Simulation summary

| Compound | Space group | Case | Functional | E(ε) − E(0) [meV per atom] | Direction-averaged in-plane stress σip (positive for tension) [GPa] |
|---|---|---|---|---|---|
| 2H-WSe₂ | P6₃/mmc | -0.5% biaxial strain in the (0001) plane | SevenNet-l3i5+D3(BJ) (machine-learned potential) | 0.682 | -1.106 |